First-principles data

gaseous Mo(vtms)(CO)5, name: pentacarbonyl(vinyltrimethylsilane)molybdenum | G0W0@ωB97X-D3(BJ)//ωB97X-D3(BJ) (remark: not checked against measurements) | negative of the energy of occupied level 7 relative to vacuum, counted from the highest, degenerate levels grouped: 13.7 eV | negative of the energy of occupied level 8 relative to vacuum, counted from the highest, degenerate levels grouped: 13.7 eV | negative of the energy of occupied level 9 relative to vacuum, counted from the highest, degenerate levels grouped: 13.8 eV | negative of the energy of occupied level 10 relative to vacuum, counted from the highest, degenerate levels grouped: 14.4 eV | negative of the energy of occupied level 11 relative to vacuum, counted from the highest, degenerate levels grouped: 14.5 eV | negative of the energy of occupied level 12 relative to vacuum, counted from the highest, degenerate levels grouped: 14.6 eV
gaseous As(OH)2, name: dihydroxoarsenic | G0W0@ωB97X-D3(BJ)//ωB97X-D3(BJ) (remark: not checked against measurements) | negative of the energy of occupied level 7 relative to vacuum, counted from the highest, degenerate levels grouped: 13.8 eV | negative of the energy of occupied level 8 relative to vacuum, counted from the highest, degenerate levels grouped: 15.1 eV | negative of the energy of occupied level 9 relative to vacuum, counted from the highest, degenerate levels grouped: 15.5 eV | negative of the energy of occupied level 10 relative to vacuum, counted from the highest, degenerate levels grouped: 17.6 eV | negative of the energy of occupied level 11 relative to vacuum, counted from the highest, degenerate levels grouped: 19.9 eV | negative of the energy of occupied level 12 relative to vacuum, counted from the highest, degenerate levels grouped: 20.5 eV
gaseous GeCl2(NMe2), name: dichloro(dimethylamido)germanium | G0W0@ωB97X-D3(BJ)//ωB97X-D3(BJ) (remark: not checked against measurements) | negative of the energy of occupied level 7 relative to vacuum, counted from the highest, degenerate levels grouped: 12.3 eV | negative of the energy of occupied level 8 relative to vacuum, counted from the highest, degenerate levels grouped: 12.5 eV | negative of the energy of occupied level 9 relative to vacuum, counted from the highest, degenerate levels grouped: 12.8 eV | negative of the energy of occupied level 10 relative to vacuum, counted from the highest, degenerate levels grouped: 13.0 eV | negative of the energy of occupied level 11 relative to vacuum, counted from the highest, degenerate levels grouped: 13.1 eV | negative of the energy of occupied level 12 relative to vacuum, counted from the highest, degenerate levels grouped: 13.4 eV
gaseous GeCl(NH2)3, name: triaminochlorogermane | G0W0@ωB97X-D3(BJ)//ωB97X-D3(BJ) (remark: not checked against measurements) | negative of the energy of occupied level 7 relative to vacuum, counted from the highest, degenerate levels grouped: 24.5 eV | negative of the energy of occupied level 8 relative to vacuum, counted from the highest, degenerate levels grouped: 26.7 eV | negative of the energy of occupied level 9 relative to vacuum, counted from the highest, degenerate levels grouped: 27.5 eV
gaseous OsF, name: osmium monofluoride | G0W0@ωB97X-D3(BJ)//ωB97X-D3(BJ) (remark: not checked against measurements) | negative of the energy of occupied level 7 relative to vacuum, counted from the highest, degenerate levels grouped: 14.8 eV | negative of the energy of occupied level 8 relative to vacuum, counted from the highest, degenerate levels grouped: 15.7 eV | negative of the energy of occupied level 9 relative to vacuum, counted from the highest, degenerate levels grouped: 16.1 eV | negative of the energy of occupied level 10 relative to vacuum, counted from the highest, degenerate levels grouped: 16.5 eV | negative of the energy of occupied level 11 relative to vacuum, counted from the highest, degenerate levels grouped: 36.0 eV
gaseous W(CO)4(PMe3), name: tetracarbonyl(trimethylphosphine)tungsten | G0W0@ωB97X-D3(BJ)//ωB97X-D3(BJ) (remark: not checked against measurements) | negative of the energy of occupied level 7 relative to vacuum, counted from the highest, degenerate levels grouped: 14.2 eV | negative of the energy of occupied level 8 relative to vacuum, counted from the highest, degenerate levels grouped: 14.3 eV | negative of the energy of occupied level 9 relative to vacuum, counted from the highest, degenerate levels grouped: 14.4 eV | negative of the energy of occupied level 10 relative to vacuum, counted from the highest, degenerate levels grouped: 14.7 eV | negative of the energy of occupied level 11 relative to vacuum, counted from the highest, degenerate levels grouped: 14.7 eV | negative of the energy of occupied level 12 relative to vacuum, counted from the highest, degenerate levels grouped: 15.1 eV
gaseous SiCpF3, name: (cyclopentadienyl)trifluorosilane | G0W0@ωB97X-D3(BJ)//ωB97X-D3(BJ) | negative of the energy of occupied level 7 relative to vacuum, counted from the highest, degenerate levels grouped: 15.5 eV | negative of the energy of occupied level 8 relative to vacuum, counted from the highest, degenerate levels grouped: 15.9 eV | negative of the energy of occupied level 9 relative to vacuum, counted from the highest, degenerate levels grouped: 15.9 eV | negative of the energy of occupied level 10 relative to vacuum, counted from the highest, degenerate levels grouped: 16.7 eV | negative of the energy of occupied level 11 relative to vacuum, counted from the highest, degenerate levels grouped: 17.2 eV | negative of the energy of occupied level 12 relative to vacuum, counted from the highest, degenerate levels grouped: 17.9 eV
gaseous Ga(OAc)2, name: bis(acetato)gallium | G0W0@ωB97X-D3(BJ)//ωB97X-D3(BJ) (remark: not checked against measurements) | negative of the energy of occupied level 7 relative to vacuum, counted from the highest, degenerate levels grouped: 13.6 eV | negative of the energy of occupied level 8 relative to vacuum, counted from the highest, degenerate levels grouped: 14.1 eV | negative of the energy of occupied level 9 relative to vacuum, counted from the highest, degenerate levels grouped: 14.7 eV | negative of the energy of occupied level 10 relative to vacuum, counted from the highest, degenerate levels grouped: 14.8 eV | negative of the energy of occupied level 11 relative to vacuum, counted from the highest, degenerate levels grouped: 16.2 eV | negative of the energy of occupied level 12 relative to vacuum, counted from the highest, degenerate levels grouped: 16.4 eV
gaseous Ta(OMe)3, name: trimethoxotantalum | G0W0@ωB97X-D3(BJ)//ωB97X-D3(BJ) (remark: not checked against measurements) | negative of the energy of occupied level 7 relative to vacuum, counted from the highest, degenerate levels grouped: 16.4 eV | negative of the energy of occupied level 8 relative to vacuum, counted from the highest, degenerate levels grouped: 22.2 eV | negative of the energy of occupied level 9 relative to vacuum, counted from the highest, degenerate levels grouped: 30.5 eV
gaseous IrOBr, name: bromooxoiridium | G0W0@ωB97X-D3(BJ)//ωB97X-D3(BJ) (remark: not checked against measurements) | negative of the energy of occupied level 7 relative to vacuum, counted from the highest, degenerate levels grouped: 25.0 eV | negative of the energy of occupied level 8 relative to vacuum, counted from the highest, degenerate levels grouped: 30.2 eV
gaseous SiO(OH), name: hydroxooxosilicon | G0W0@ωB97X-D3(BJ)//ωB97X-D3(BJ) (remark: not checked against measurements) | negative of the energy of occupied level 7 relative to vacuum, counted from the highest, degenerate levels grouped: 15.6 eV | negative of the energy of occupied level 8 relative to vacuum, counted from the highest, degenerate levels grouped: 19.6 eV | negative of the energy of occupied level 9 relative to vacuum, counted from the highest, degenerate levels grouped: 20.0 eV | negative of the energy of occupied level 10 relative to vacuum, counted from the highest, degenerate levels grouped: 28.5 eV | negative of the energy of occupied level 11 relative to vacuum, counted from the highest, degenerate levels grouped: 29.2 eV | negative of the energy of occupied level 12 relative to vacuum, counted from the highest, degenerate levels grouped: 32.9 eV
gaseous Ru(chd), name: (1,3-cyclohexadiene)ruthenium | G0W0@ωB97X-D3(BJ)//ωB97X-D3(BJ) (remark: not checked against measurements) | negative of the energy of occupied level 7 relative to vacuum, counted from the highest, degenerate levels grouped: 12.3 eV | negative of the energy of occupied level 8 relative to vacuum, counted from the highest, degenerate levels grouped: 13.4 eV | negative of the energy of occupied level 9 relative to vacuum, counted from the highest, degenerate levels grouped: 14.0 eV | negative of the energy of occupied level 10 relative to vacuum, counted from the highest, degenerate levels grouped: 15.0 eV | negative of the energy of occupied level 11 relative to vacuum, counted from the highest, degenerate levels grouped: 16.0 eV | negative of the energy of occupied level 12 relative to vacuum, counted from the highest, degenerate levels grouped: 16.6 eV
gaseous TiMeCl3, name: trichloro(methyl)titanium | G0W0@ωB97X-D3(BJ)//ωB97X-D3(BJ) (remark: not checked against measurements) | negative of the energy of occupied level 7 relative to vacuum, counted from the highest, degenerate levels grouped: 15.0 eV | negative of the energy of occupied level 8 relative to vacuum, counted from the highest, degenerate levels grouped: 22.6 eV | negative of the energy of occupied level 9 relative to vacuum, counted from the highest, degenerate levels grouped: 24.7 eV
gaseous GeCl2(NHMe2), name: dichloro(dimethylamine)germanium | G0W0@ωB97X-D3(BJ)//ωB97X-D3(BJ) | negative of the energy of occupied level 7 relative to vacuum, counted from the highest, degenerate levels grouped: 12.3 eV | negative of the energy of occupied level 8 relative to vacuum, counted from the highest, degenerate levels grouped: 14.6 eV | negative of the energy of occupied level 9 relative to vacuum, counted from the highest, degenerate levels grouped: 15.3 eV | negative of the energy of occupied level 10 relative to vacuum, counted from the highest, degenerate levels grouped: 15.8 eV | negative of the energy of occupied level 11 relative to vacuum, counted from the highest, degenerate levels grouped: 16.6 eV | negative of the energy of occupied level 12 relative to vacuum, counted from the highest, degenerate levels grouped: 17.7 eV
gaseous WOF2, name: difluorooxotungsten | G0W0@ωB97X-D3(BJ)//ωB97X-D3(BJ) (remark: not checked against measurements) | negative of the energy of occupied level 7 relative to vacuum, counted from the highest, degenerate levels grouped: 17.6 eV | negative of the energy of occupied level 8 relative to vacuum, counted from the highest, degenerate levels grouped: 18.1 eV | negative of the energy of occupied level 9 relative to vacuum, counted from the highest, degenerate levels grouped: 29.3 eV | negative of the energy of occupied level 10 relative to vacuum, counted from the highest, degenerate levels grouped: 37.3 eV
gaseous CoCl2(thf), name: dichloro(tetrahydrofuran)cobalt | G0W0@ωB97X-D3(BJ)//ωB97X-D3(BJ) (remark: not checked against measurements) | negative of the energy of occupied level 7 relative to vacuum, counted from the highest, degenerate levels grouped: 11.2 eV | negative of the energy of occupied level 8 relative to vacuum, counted from the highest, degenerate levels grouped: 11.5 eV | negative of the energy of occupied level 9 relative to vacuum, counted from the highest, degenerate levels grouped: 11.5 eV | negative of the energy of occupied level 10 relative to vacuum, counted from the highest, degenerate levels grouped: 11.5 eV | negative of the energy of occupied level 11 relative to vacuum, counted from the highest, degenerate levels grouped: 11.6 eV | negative of the energy of occupied level 12 relative to vacuum, counted from the highest, degenerate levels grouped: 11.7 eV